Calculated properties

Calculations on an orthorhombic Zr₂CrN₃(010) slab [Immm] (4.5 Å thick) with DFT (PBEsol) yield a specific surface energy of 1.26 J/m^2. With HSEsol, we obtain for an orthorhombic CaPtAl(100) slab [Pnma] (10.6 Å thick) (remark: doubtful: it includes the strain energy of another functional's geometry) a specific surface energy of 1.33 J/m^2. Calculations on a rhombohedral Hf₂PSe(11-20) slab [R3m] (7.2 Å thick) with r2SCAN meta-GGA yield a specific surface energy of 1.32 J/m^2. Calculations on an orthorhombic Ca₂VO₄(010) slab [Pbam] (9.2 Å thick) with r2SCAN+D3(BJ)-ATM yield a specific surface energy of 1.62 J/m^2. Calculations on a tetragonal V₃Rh₂Pt(110) slab [P4/mmm] (5.7 Å thick) with r2SCAN meta-GGA yield a specific surface energy of 2.77 J/m^2. Calculations on an orthorhombic Pt₆Ni₅Zn(001) slab [Immm] (17.2 Å thick) with DFT (PBEsol) yield a specific surface energy of 2.44 J/m^2. Calculations on the (100) surface of TaIrZn2 [I-4m2] (10.4 Å film) with vdW-DF-C09 (remark: doubtful: it includes the strain energy of another functional's geometry) yield a specific surface energy of 2.77 J/m^2. With DFT (PBEsol), we obtain for a tetragonal YSc₂ZrSb₂(100) slab [I4mm] (8.3 Å thick) a specific surface energy of 1.30 J/m^2. Calculations on the (100) face of tetragonal CsSrCl₃ (cesium strontium chloride) [P4/mbm] (11.6 Å thick) with MS1 yield a specific surface energy of 0.24 J/m^2. Calculations on a tetragonal RbLi₂F₃(100) slab [I4/mmm] (5.8 Å thick) with r2SCAN+D3(BJ)-ATM yield a specific surface energy of 0.59 J/m^2. With r2SCAN meta-GGA, we obtain for an orthorhombic Ce₂Ni₂Sn(010) slab [Immm] (5.8 Å thick) (remark: doubtful: it includes the strain energy of another functional's geometry) a specific surface energy of 1.10 J/m^2. Calculations on a tetragonal HfTa₂Mn₃(110) slab [P4/mmm] (6.5 Å thick) with r2SCAN meta-GGA yield a specific surface energy of 2.46 J/m^2. Calculations on a tetragonal ZrGaSe(100) slab [P4/nmm] (9.1 Å thick) with r2SCAN meta-GGA yield a specific surface energy of 1.45 J/m^2. Calculations on a rhombohedral PbSnSSe(11-20) slab [R3m] (6.3 Å thick) with MS1 (remark: doubtful: it includes the strain energy of another functional's geometry) yield a specific surface energy of 0.38 J/m^2. With HSE06 hybrid DFT, we obtain for a tetragonal La₂Mn₂O₃Se₂(100) slab [I4/mmm] (8.1 Å thick) (remark: not the ground state; doubtful: it includes the strain energy of another functional's geometry) a specific surface energy of 1.32 J/m^2. With DFT-LDA, we obtain for the (11-20) surface of SrInAlGe2 [P3m1] (4.4 Å film) (remark: doubtful: it includes the strain energy of another functional's geometry) a specific surface energy of 0.78 J/m^2. Calculations on a tetragonal Rh₅Zn₄Si(101) slab [P4/mmm] (5.8 Å thick) with r2SCAN+D3(BJ) yield a specific surface energy of 2.60 J/m^2. Calculations on a tetragonal SrAuBi₂(100) slab [P4/nmm] (7.1 Å thick) with DFT (PBEsol) yield a specific surface energy of 0.55 J/m^2. With PET-OMAD-S (machine-learned potential), we obtain for the (11-20) surface of TiMo2SiC4 [P3m1] (5.0 Å film) a specific surface energy of 1.95 J/m^2. Calculations on an orthorhombic Ta₃Al(010) slab [Cmcm] (14.2 Å thick) with EAM (force field) yield a specific surface energy of 1.69 J/m^2. Calculations on a monoclinic RbSb₂(110) slab [C2/m] (8.0 Å thick) with HSE06 hybrid DFT (remark: doubtful: it includes the strain energy of another functional's geometry) yield a specific surface energy of 0.31 J/m^2. With PET-OMat-S (machine-learned potential), we obtain for a tetragonal Sc₂Zn(100) slab [I4/mmm] (9.8 Å thick) a specific surface energy of 1.21 J/m^2. Calculations on a tetragonal PoGa₂Se₄(100) slab [I4/m] (3.8 Å thick) with r2SCAN meta-GGA yield a specific surface energy of 0.41 J/m^2. Calculations on a rhombohedral Au₃AgZn₄(11-20) slab [R-3m] (4.4 Å thick) with r2SCAN meta-GGA yield a specific surface energy of 0.84 J/m^2.